Pb4Zr3TiO12 (R3m) was studied in HSE06 hybrid DFT, where its optical dielectric constant equals 5.35, its lowest Γ-point optical vibrational wavenumber equals 22 cm^-1 and its top of the phonon spectrum at Γ with the LO–TO correction applied equals 814 cm^-1.
a NOBF4(012) slab (P212121, no. 19) was studied in r²SCAN+rVV10, where its specific surface energy equals 0.3 J/m².
Within HSE06 hybrid DFT, AuIrS2 (R-3m) is found to have a calculated band gap of 2.1 eV.
The (11-21) surface of Be7SnTe8 (P3m1) was studied in GGA-PBEsol, where its specific surface energy equals 0.5 J/m².
Fe2Al2SiB6 (Cmmm) was studied in GGA-PBEsol (remark: the magnetic order is undecided), where its maximum local magnetic moment equals 1.00 μ_B, its μ_0M_s equals 0.00 T, its magnitude of the spin polarisation of the Fermi-level density of states equals 0.00 % and its energy of the lowest non-ferromagnetic order relative to the ferromagnetic state equals -1 meV per magnetic atom.
Within HSE06 hybrid DFT, YTlTe4 (P4/mcc, no. 124) is found to have a calculated direct band gap of 1.21 eV.
Ta3BaO8 (Cmmm, no. 65) was studied in r2SCAN meta-GGA, where its volumetric mass density equals 8.47 g cm⁻³, its E_compound − E_competing phases equals 80 meV/atom, its cohesive energy equals 7.17 eV per atom and its total density of states (TDOS) at E_F equals 0.30 per eV per atom.
Zn2CdSb3 (Pbca, no. 61) was studied in r2SCAN meta-GGA, where its net magnetic moment μ equals 0.0 μ_B/atom.
Al2Zn2Ag7Ni5Ge2 (P4/mmm, no. 123) was studied in r2SCAN meta-GGA, where its formation energy per atom equals -0.2 eV per atom.
Within the bands' velocities (r²SCAN, with PBEsol's spin-orbit correction), TaMo3 (Imma) (spin-orbit: if heavy) is found to have a plasma frequency (r2SCAN, with any SOC correction) of 6.27 eV.
CrBeC2 (I-42d) was studied in HISS, where its HISS-predicted energy gap equals 0.10 eV and its offset of the lowest direct gap above the band gap calculated with HISS equals 1.12 eV.
Within GGA-PBEsol, BiIn2K2Sb (P4/nmm, no. 129) (wavelength: 1550, thickness: 10) is found to have a b* of 6, a C* (CIE L*C*h) of 6, a solar-weighted absorptance of a planar surface of 54 %, a visible light transmittance of a film 10 nm thick of 42 %, a bandwidth of hyperbolic dispersion of 0.50 eV and a reflectance contrast between polarisations at 1550 nm of 61 points.